Calculated properties

With GFN1-xTB (tight binding), we obtain for B4NP2As in Pmm2 (remark: doubtful: it relaxed to a cell whose proportions differ from the given one's by over 8%) a minimum optical phonon frequency ω_min at the Γ point (imaginary modes negative) of -349.7 1/cm.